Simulation summary

Within r2SCAN, an unsupported (110) film with a thickness of 0.99 nm, made of CuAl2 in I4/mcm (9-layer slab, Al-terminated on both sides, outermost Al–Al interlayer spacing 1.35 Å before relaxation, ordered H adlayer on the top surface at 4.9 atoms/nm², transport along [1-1-1] at 300 K) (remark: not checked against measurements) is found to have a conductance per unit width in the ballistic limit of 8.60 G₀/nm, a ballistic conductance per unit cross-sectional area of 0.674 ×10¹⁵ S/m², an area-normalized ballistic conductance relative to bulk of 0.705, a conductivity relative to bulk at the same constant relaxation time of 0.442 and a ballistic conductance normalized to the clean-film value in the same crystallographic direction of 0.720. A free-standing 1.71 nm thick (100) film of PtAl in P213 (14 atomic layers, both faces Al/Pt-terminated and cut 0.92 Å above the next Al/Pt layer, 300 K, current along the less conductive in-plane <100> axis) was studied in PBEsol + non-self-consistent spin-orbit coupling on rescaled r2SCAN geometries (remark: not checked against measurements), where its ballistic conductance per width G/W at -0.2 eV relative to the Fermi level equals 4.85 G₀/nm, its ballistic conductance per width G/W at -0.1 eV relative to the Fermi level equals 4.24 G₀/nm, its ballistic conductance per width G/W at +0.1 eV relative to the Fermi level equals 5.33 G₀/nm and its ballistic conductance per width G/W at +0.2 eV relative to the Fermi level equals 6.10 G₀/nm. Within RPBE on rescaled r2SCAN geometries, a free-standing 1.84 nm thick (111) film of CoSi2 in Fm-3m (18 atomic layers, both faces Si-terminated and cut 0.77 Å above the next Co layer, 300 K, current along [10-1]) (remark: not checked against measurements) is found to have a conductance per unit width in the ballistic limit of 19.2 G₀/nm, a ballistic conductance per unit cross-sectional area of 0.796 ×10¹⁵ S/m², an area-normalized ballistic conductance relative to bulk of 1.02 and a conductivity relative to bulk at the same constant relaxation time of 0.759. A free-standing 2.9 nm thick (110) film of Mo in Im-3m (13 atomic layers, with 7.1 H atoms/nm² adsorbed in an ordered layer on the top face, 300 K, current along [1-1-1]) was studied in r2SCAN (remark: not checked against measurements), where its conductance per unit width in the ballistic limit equals 42.7 G₀/nm, its ballistic conductance per unit cross-sectional area equals 1.14 ×10¹⁵ S/m², its area-normalized ballistic conductance relative to bulk equals 0.947, its conductivity relative to bulk at the same constant relaxation time equals 0.759 and its ballistic conductance normalized to the clean-film value in the same crystallographic direction equals 0.920. Within PBEsol on rescaled r2SCAN geometries, an unsupported (100) film with a thickness of 1.15 nm, made of ZrN in Fm-3m (5 monolayers, 300 K, transport along [001]) (remark: not checked against measurements) is found to have a ballistic conductance per width G/W at -0.2 eV relative to the Fermi level of 13.8 G₀/nm, a ballistic conductance per width G/W at -0.1 eV relative to the Fermi level of 14.4 G₀/nm, a ballistic conductance per width G/W at +0.1 eV relative to the Fermi level of 14.3 G₀/nm and a ballistic conductance per width G/W at +0.2 eV relative to the Fermi level of 14.5 G₀/nm. A free-standing 0.64 nm thick (100) film of TiN in Fm-3m (3 atomic layers, with 5.6 F atoms/nm² adsorbed in an ordered layer on the top face, 300 K, current along [001]) was studied in RPBE on rescaled r2SCAN geometries (remark: not checked against measurements), where its conductance per unit width in the ballistic limit equals 6.93 G₀/nm, its ballistic conductance per unit cross-sectional area equals 0.838 ×10¹⁵ S/m², its area-normalized ballistic conductance relative to bulk equals 0.763, its conductivity relative to bulk at the same constant relaxation time equals 0.647 and its ballistic conductance normalized to the clean-film value in the same crystallographic direction equals 0.794. A free-standing 0.68 nm thick (110) film of WSi2 in I4/mmm (3 atomic layers, with 5.6 O atoms/nm² adsorbed in an ordered layer on the top face, 300 K, current along [1-1-1]) was studied in RPBE on rescaled r2SCAN geometries (remark: not checked against measurements), where its conductance per unit width in the ballistic limit equals 5.96 G₀/nm, its ballistic conductance per unit cross-sectional area equals 0.671 ×10¹⁵ S/m², its area-normalized ballistic conductance relative to bulk equals 4.21, its conductivity relative to bulk at the same constant relaxation time equals 2.06 and its ballistic conductance normalized to the clean-film value in the same crystallographic direction equals 0.816. A free-standing 0.78 nm thick (111) film of RuAl in Pm-3m (9 atomic layers, both faces Al-terminated, with 6.5 N atoms/nm² adsorbed in an ordered layer on the top face, 300 K, current along [10-1]) was studied in r2SCAN (remark: not checked against measurements; the adsorbed layer is unstable against desorbing as molecules), where its conductance per unit width in the ballistic limit equals 4.53 G₀/nm, its ballistic conductance per unit cross-sectional area equals 0.453 ×10¹⁵ S/m², its area-normalized ballistic conductance relative to bulk equals 0.333, its conductivity relative to bulk at the same constant relaxation time equals 0.163 and its ballistic conductance normalized to the clean-film value in the same crystallographic direction equals 0.915. Within r2SCAN, an unsupported (111) film with a thickness of 1.38 nm, made of Al in Fm-3m (6 monolayers, 300 K, transport along [10-1]) (remark: not checked against measurements) is found to have a conductance per unit width in the ballistic limit of 24.9 G₀/nm, a ballistic conductance per unit cross-sectional area of 1.40 ×10¹⁵ S/m², an area-normalized ballistic conductance relative to bulk of 1.02 and a conductivity relative to bulk at the same constant relaxation time of 0.842. An unsupported (111) film with a thickness of 3.02 nm, made of W in Im-3m (33 monolayers, 300 K, transport along [1-21]) was studied in RPBE on rescaled r2SCAN geometries (remark: not checked against measurements), where its ballistic conductance per width G/W at -0.2 eV relative to the Fermi level equals 19.1 G₀/nm, its ballistic conductance per width G/W at -0.1 eV relative to the Fermi level equals 16.8 G₀/nm, its ballistic conductance per width G/W at +0.1 eV relative to the Fermi level equals 17.0 G₀/nm and its ballistic conductance per width G/W at +0.2 eV relative to the Fermi level equals 18.8 G₀/nm. Within RPBE on rescaled r2SCAN geometries, an unsupported (101) film with a thickness of 0.59 nm, made of MoSi2 in I4/mmm (6-atomic-layer slab, both surfaces Si-terminated, unrelaxed spacing of 0.99 Å to the subsurface Mo layer, ordered O adlayer (7.4 atoms/nm²) on the top surface, T = 300 K, transport along [1-1-1]) (remark: not checked against measurements) is found to have a ballistic conductance per width G/W at -0.2 eV relative to the Fermi level of 3.58 G₀/nm, a ballistic conductance per width G/W at -0.1 eV relative to the Fermi level of 4.52 G₀/nm, a ballistic conductance per width G/W at +0.1 eV relative to the Fermi level of 2.81 G₀/nm and a ballistic conductance per width G/W at +0.2 eV relative to the Fermi level of 2.87 G₀/nm. An unsupported (100) film with a thickness of 1.33 nm, made of Rh in Fm-3m (7 monolayers, 300 K, transport along [001]) was studied in RPBE on rescaled r2SCAN geometries (remark: not checked against measurements), where its conductance per unit width in the ballistic limit equals 31.0 G₀/nm, its ballistic conductance per unit cross-sectional area equals 1.78 ×10¹⁵ S/m², its area-normalized ballistic conductance relative to bulk equals 0.765 and its conductivity relative to bulk at the same constant relaxation time equals 0.594.